CrRuO4 in P2/c by r2SCAN+U => energy difference ΔE = E(AFM) − E(FM) with both states in the same structure -236.4 meV per magnetic atom, shift in FM stabilisation energy relative to antiparallel order for each 1% of volume expansion 6.93 meV per magnetic atom, (V_↑↑ − V_↑↓)/V_↑↓ 1.69 %, FM/AFM ratio of local magnetic moment magnitudes 1.08
scheelite calcium wolframate by HSE06 => calculated band gap 5.7 eV
Mg2BeP2 in P21/c by HSEsol => calculated smallest direct gap 1.74 eV, crystallographic density Dx 2.39 g/cc, formation energy with respect to competing phases 70 meV per atom
GdNi2Si2 in I4/mmm by r²SCAN => bulk modulus B 143 GPa
perovskite KNiF3 in Pm-3m by r2SCAN+U+rVV10 => crystallographic density Dx 4.03 g/cc; vs lab value: density 3.99 g/cm³ (perovskite)
LaGaAl3 in I4mm by r²SCAN => total magnetic moment per atom 0.0 μ_B/atom
β-PdBi2 by r²SCAN => G 13 GPa, elastic modulus 37 GPa
CsPaSe3 in Cmcm by r2SCAN+rVV10 => crystallographic density Dx 5.99 g/cc, formation energy with respect to competing phases 20 meV per atom, E_coh 4.77 eV/atom
LiCu3UO8 in P3m1 by r²SCAN => crystallographic density Dx 6.74 g/cc, formation energy with respect to competing phases 105 meV per atom, E_coh 4.73 eV/atom, D(EF) 0.10 per eV per atom
hafnium trihydride in Pm-3n by r²SCAN => total magnetic moment per atom 0.0 μ_B/atom
nickel(II) metaphosphate in C2/c by r2SCAN+U => total magnetic moment per atom 0.0 μ_B/atom
Ag3Au2In5Se10 in P1 by r2SCAN+rVV10 => bulk modulus B 38 GPa